CH2CH2I/Ru(0001) (methylcyclopentadienyl precoverage 1.9 nm⁻²), 1.59 nm² of surface per periodic cell | RPBE//rev-vdW-DF2 (remark: the same calculation in rev-vdW-DF2 missed its lab check on clean surfaces; an adsorbed state may be short-lived) | reaction energy to form it from the gases CH4, HI and H2: 2.23 eV